Q: What does rev-vdW-DF2//r2SCAN+rVV10 give for the ligand transfer F* + SiHCl(CH3)2 → H* + SiFCl(CH3)2, which hands H to a top Si atom (originally bonded to 3 O and 1 F) on α-cristobalite SiO2(101) at a surface fluorine density of 4.9 nm⁻² (periodic surface cell, 1.63 nm² in area) (remark: r2SCAN+rVV10 missed its lab check on barriers)?
A: The energy barrier from the adsorbed state is 1.68 eV, the energy of the transition state relative to the isolated reactants is 1.35 eV, the transition-state energy relative to the adsorbed products is 1.76 eV and the largest cumulative energy rise from any state to a later one on the reaction and desorption pathway is 1.68 eV.

Q: What does r²SCAN give for a self-supporting film (orientation (0001), thickness 0.7 nm) of titanium [P63/mmc] (conduction along [11-20] at 300 K, 3 atomic planes thick) (remark: not checked against measurements; magnetic here, unlike the bulk, perhaps spuriously; functionals differ widely on its moments)?
A: The width-normalised Sharvin conductance GSh/W is 6.96 G₀/nm, the ballistic Landauer conductance per cross-sectional area G/A is 0.775 ×10¹⁵ S/m², the conductance per unit cross section relative to bulk in the ballistic limit is 1.27, the CRTA conductivity divided by the bulk value at identical τ is 1.09 and the majority-spin ballistic conductance fraction G_maj/(G_maj + G_min) is 70 %.